RPBE ΔSCF on r²SCAN+rVV10 geometries predicts that a surface Ru atom (bonded to O and 9 Ru, and to Ti of the adsorbate; 1.2 Å below the adsorbate-free surface's top heavy atom) beside intact adsorbed TiBr4 on (0001) face of ruthenium with 25% of its hcp hollows filled by oxygen in a 2×2 superstructure (at a coverage of 0.99/nm²) (remark: its lab check passed, but had no case like this; partly dissociated, with a bond stretched by over 18%; at best metastable, as a reacted form is lower; a bond of the surface opens) has a Ru 3d5/2 binding energy (referenced to the Fermi level, calibrated to one measured line) of 279.84 eV and a Ru 3d5/2 relative binding energy (substrate line set to zero) of -0.16 eV.